Computed values

BaSb2Al2O7 (R32, No. 155), Ga replacing Al, 1 in every 8 substituted
functional: PET-OMat-S+D3(BJ) (machine-learned potential)
substitution energy: 3.01 eV

Ta2W2Ru intermetallic (I4/mmm, No. 139), Mn replacing Ru, 1 in every 5 substituted
functional: HSE06
remark: doubtful: a missing or small moment may come from starting with too little spin, or none
substitution energy: 1.75 eV

gold indium antimonide (Au5In6Sb4) (P1, No. 1), Cd replacing In (site 5 of 6), 1 in every 12 substituted
functional: PBEsol
substitution energy: 0.00 eV

Chevrel-phase Mo3Se4, C replacing Se (3-fold site), 1 in every 16 substituted
functional: r2SCAN+D3(BJ)-ATM
substitution energy: 3.05 eV

vanadium manganese silicide (V5MnSi2) (P-4m2, No. 115), As replacing Si, 1 in every 8 substituted
functional: LDA
remark: doubtful: it includes the strain energy of another functional's geometry
substitution energy: -0.03 eV

VPt3Se5Te3 (P3m1, No. 156), Sb replacing Te (site 2 of 3), 1 in every 9 substituted
functional: r2SCAN+D3(BJ)
substitution energy: 0.13 eV

gadolinium chromite (Pnma, No. 62), Cl replacing O (4-fold site), 1 in every 24 substituted
functional: PBEsol
remark: not the ground state
substitution energy: 4.55 eV

Y2CSe (P6_3/mmc, No. 194), Si replacing C, 1 in every 8 substituted
functional: r2SCAN+D3(BJ)
substitution energy: 0.84 eV

lithium platinate (C2/m, No. 12), Cd replacing Li (site 1 of 3), 1 in every 12 substituted
functional: r2SCAN+SOC
remark: doubtful: it includes the strain energy of another functional's geometry
substitution energy: 3.78 eV

AgCu6 intermetallic (I4/mmm, No. 139), Au replacing Ag, 1 in every 5 substituted
functional: r²SCAN
substitution energy: -0.35 eV

hafnium zirconium vanadium nitride (Hf2ZrVN4) (R3m, No. 160), Sc replacing Hf (site 2 of 2), 1 in every 8 substituted
functional: PBEsol
remark: doubtful: the cells may differ in a second way, such as a distortion that only some of them made, so their differences needn't come from the stated change
substitution energy: -0.99 eV

VSiSb (P4/nmm), Zr substituting for V, 1 in 8
functional: TPSS
remark: doubtful: it includes the strain energy of another functional's geometry
substitution energy: -0.29 eV

L12 Pt3In (Pm-3m, No. 221), vanadium replacing In, 1 in every 8 substituted
functional: PET-MAD-S 1.6 (machine-learned potential)
substitution energy: -0.55 eV

barium iron nitride (Ba3FeN3) (P6_3/m, No. 176), Cl replacing N, 1 in every 12 substituted
functional: MACE-MPA-0 (machine-learned potential)
substitution energy: -1.10 eV

Mo10Si5P (I422, No. 97), As replacing Si (next to 8 Mo and 2 P), 1 in every 15 substituted
functional: PET-MAD-S 1.6 (machine-learned potential)
substitution energy: 1.34 eV

D019 Ti3Sn, Cu replacing Sn, 1 in every 6 substituted
functional: r²SCAN
substitution energy: 1.53 eV

lithium antimonide (Li2Sb) (P-62c, No. 190), Ge replacing Sb (11-fold site), 1 in every 12 substituted
functional: r²SCAN
remark: doubtful
substitution energy: 1.47 eV

W2TiMoS8 (Pmm2), As substituting for S (next to 2 Mo and 1 W), 1 in 32
functional: GAM
remark: doubtful: it includes the strain energy of another functional's geometry
substitution energy: 1.68 eV

vanadium aluminum carbide MAX phase (P6_3/mmc, No. 194), Br replacing C, 1 in every 8 substituted
functional: r2SCAN+SOC
substitution energy: 5.94 eV

PdWP2 (P63/mmc), Bi substituting for P, 1 in 16
functional: TM
remark: doubtful: it includes the strain energy of another functional's geometry
substitution energy: 2.37 eV

TiNb2Ru4Al intermetallic (R-3m, No. 166), Pb replacing Al, 1 in every 4 substituted
functional: r2SCAN+rVV10
substitution energy: 3.19 eV

strontium platinum phosphide (SrPt4P6) (C2/c, No. 15), La replacing Sr, 1 in every 4 substituted
functional: r2SCAN+D3(BJ)
substitution energy: -0.32 eV

CrPO5 (Cc, No. 9), Mo replacing Cr, 1 in every 4 substituted
functional: r²SCAN
remark: doubtful: two programs disagree under PBEsol
substitution energy: -1.16 eV

rock-salt yttrium nitride (Fm-3m, No. 225), Sr replacing Y, 1 in every 27 substituted
functional: r2SCAN+D3(BJ)+SOC
remark: doubtful: it includes the strain energy of another functional's geometry
substitution energy: 3.77 eV